{"formula": "SrSn2Te3", "sg": "C2/m", "xc": "GGA-PBEsol", "remark": "doubtful", "long-wavelength refractive index (mean over directions)": 4.792}
{"formula": "ScIn5N6", "sg": "P31m, No. 157", "xc": "PET-OMat-S (machine-learned potential)", "energy of formation [eV per atom]": -0.25}
{"formula": "ordered ZrSe0.75S0.25", "sg": "I4mm, No. 107", "xc": "r²SCAN", "energy of formation [eV per atom]": -1.46}
{"formula": "SnCa3Se4", "sg": "Pm-3m, No. 221", "xc": "BEEF-vdW", "hole mass (harmonic mean over directions) [m_e]": 0.054, "shear modulus (Hill average) [GPa]": 28.23, "Young's modulus (Hill average) [GPa]": 69.82, "highest zone-centre vibration of the computed cell [cm⁻¹]": 166.7, "Poisson's ratio (Hill average)": 0.236, "longitudinal speed of sound in a polycrystal [km/s]": 4.437}
{"formula": "ZrSc2Mg", "sg": "P4/mmm, No. 123", "xc": "HSE12s+SOC", "calculated band gap [eV]": 0.00}
{"formula": "sodium manganese trichloride (NaMnCl3)", "sg": "R-3, No. 148", "case": "ε_biax = +1.5% in the (11-20) plane", "xc": "HSE", "remark": "without LO-TO splitting", "top optical phonon [cm⁻¹]": 233}
{"formula": "ordered Ga0.8Al0.2As0.6Sb0.4", "sg": "R3m, No. 160", "case": "(10-10) in-plane biaxial strain of +2.4%, no out-of-plane cell relaxation", "xc": "PET-OMAD-S+D3(BJ) (machine-learned potential)", "remark": "without LO-TO splitting", "top optical phonon [cm⁻¹]": 346}
{"formula": "TaSnSbO6", "sg": "C2, No. 5", "xc": "GGA-PBEsol", "energy of formation [eV per atom]": -1.98}